[r2SCAN+rVV10] KAg2AcTe4 [I4mm, No. 107]: V/N = 30 Å^3/atom
[r2SCAN+rVV10] cesium monoantimonide [P2_1/c, No. 14]: ρ_calc = 4.60 g/cc, energy relative to competing phases = -37 meV atom⁻¹, cohesive energy = 2.41 eV/atom; vs lab value: CsSb (P212121): density = 4.58 g/cm³ (X-ray)